| Compound | Space group | Case | Method | Remark | Result |
|---|---|---|---|---|---|
| Pt2Mo-type VNi2 | Immm | averaged over orientations, single crystal with fully diffuse surfaces | r2SCAN + a Boltzmann size-effect model | not checked against measurements; its bulk resistivity comes from a calculation that missed its lab check | thin-film resistivity at 295 K (5 nm thick) 34.2 μΩ cm; thin-film resistivity at 295 K (10 nm thick) 28.0 μΩ cm; thin-film resistivity at 295 K (20 nm thick) 24.8 μΩ cm; thin-film resistivity at 295 K (50 nm thick) 23.0 μΩ cm |
| B19 MoIr | - | Fuchs–Sondheimer p = 0, no grain-boundary scattering, averaged over orientations | PBEsol + a Boltzmann size-effect model | not checked against measurements; its bulk resistivity comes from a calculation that missed its lab check | thin-film resistivity at 295 K (5 nm thick) 16.9 μΩ cm; thin-film resistivity at 295 K (10 nm thick) 13.4 μΩ cm; thin-film resistivity at 295 K (20 nm thick) 11.6 μΩ cm; thin-film resistivity at 295 K (50 nm thick) 10.5 μΩ cm |
| hexagonal CaCu5 | P6/mmm | (10-10)-oriented single crystal, current in the (10-10) plane at 90° to [0001], completely diffuse boundary scattering at the surfaces | r2SCAN + a Boltzmann size-effect model | not checked against measurements; its bulk resistivity comes from a calculation that missed its lab check | thin-film resistivity at 295 K (5 nm thick) 14.7 μΩ cm; thin-film resistivity at 295 K (10 nm thick) 11.4 μΩ cm; thin-film resistivity at 295 K (20 nm thick) 9.49 μΩ cm |
| tetragonal ordered PtCd0.5Zn0.5 | P4/mmm | single-crystalline, (001) top surface, I ∥ [100], specularity parameter p = 0 at all surfaces | r2SCAN + a Boltzmann size-effect model | not checked against measurements; its bulk resistivity comes from a calculation that missed its lab check | thin-film resistivity at 295 K (5 nm thick) 19.6 μΩ cm; thin-film resistivity at 295 K (10 nm thick) 12.4 μΩ cm; thin-film resistivity at 295 K (20 nm thick) 8.25 μΩ cm |
| CsCl-type MgRh | - | Fuchs–Sondheimer p = 0, no grain-boundary scattering, averaged over orientations | r2SCAN + SOC + a Boltzmann size-effect model | not checked against measurements; its bulk resistivity comes from a calculation that missed its lab check | thin-film resistivity at 295 K (5 nm thick) 11.4 μΩ cm; thin-film resistivity at 295 K (10 nm thick) 8.10 μΩ cm; thin-film resistivity at 295 K (20 nm thick) 6.25 μΩ cm; thin-film resistivity at 295 K (50 nm thick) 5.08 μΩ cm |
| D011 Al3Ni | - | single-crystalline, (101) top surface, I ∥ [010], specularity parameter p = 0 at all surfaces | r2SCAN + a Boltzmann size-effect model | not checked against measurements; its bulk resistivity comes from a calculation that missed its lab check | thin-film resistivity at 295 K (5 nm thick) 23.4 μΩ cm; thin-film resistivity at 295 K (10 nm thick) 17.9 μΩ cm; thin-film resistivity at 295 K (20 nm thick) 14.9 μΩ cm |
| epsilon-Au3In | - | top-surface normal (110), J in the surface plane, J ⊥ [001], single crystal, p = 0, b > a setting | r2SCAN + a Boltzmann size-effect model | not checked against measurements; its bulk resistivity comes from a calculation that missed its lab check | thin-film resistivity at 295 K (5 nm thick) 21.1 μΩ cm; thin-film resistivity at 295 K (10 nm thick) 15.8 μΩ cm; thin-film resistivity at 295 K (20 nm thick) 13.2 μΩ cm |
| CrB-type CaSi | - | (101)-oriented single crystal, current in the (101) plane at 90° to [10-1], completely diffuse boundary scattering at the surfaces | r2SCAN + a Boltzmann size-effect model | not checked against measurements; its bulk resistivity comes from a calculation that missed its lab check | thin-film resistivity at 295 K (5 nm thick) 133 μΩ cm; thin-film resistivity at 295 K (10 nm thick) 99.5 μΩ cm; thin-film resistivity at 295 K (20 nm thick) 81.6 μΩ cm |
| CrB-type YSi | - | (010)-oriented single crystal, current in the (010) plane at 90° to [001], completely diffuse boundary scattering at the surfaces | r2SCAN + a Boltzmann size-effect model | not checked against measurements; its bulk resistivity comes from a calculation that missed its lab check | thin-film resistivity at 295 K (5 nm thick) 123 μΩ cm; thin-film resistivity at 295 K (10 nm thick) 100 μΩ cm; thin-film resistivity at 295 K (20 nm thick) 87.5 μΩ cm |
| half-Heusler MgPdSb | F-43m | (111)-oriented single crystal, current in the (111) plane at 90° to [10-1], completely diffuse boundary scattering at the surfaces | r2SCAN + a Boltzmann size-effect model | not checked against measurements; its bulk resistivity comes from a calculation that missed its lab check | thin-film resistivity at 295 K (5 nm thick) 23.2 μΩ cm; thin-film resistivity at 295 K (10 nm thick) 16.5 μΩ cm; thin-film resistivity at 295 K (20 nm thick) 13.2 μΩ cm |
| CrB-type HfAl | Cmcm | averaged over orientations, single crystal with fully diffuse surfaces | RPBE + a Boltzmann size-effect model | not checked against measurements; its bulk resistivity comes from a calculation that missed its lab check | thin-film resistivity at 295 K (5 nm thick) 53.9 μΩ cm; thin-film resistivity at 295 K (10 nm thick) 44.9 μΩ cm; thin-film resistivity at 295 K (20 nm thick) 40.4 μΩ cm; thin-film resistivity at 295 K (50 nm thick) 37.9 μΩ cm |
| Ru2Si | Pnma | averaged over orientations, single crystal with fully diffuse surfaces | r2SCAN + a Boltzmann size-effect model | not checked against measurements; its bulk resistivity comes from a calculation that missed its lab check | thin-film resistivity at 295 K (5 nm thick) 57.1 μΩ cm; thin-film resistivity at 295 K (10 nm thick) 49.9 μΩ cm; thin-film resistivity at 295 K (20 nm thick) 46.4 μΩ cm; thin-film resistivity at 295 K (50 nm thick) 44.4 μΩ cm |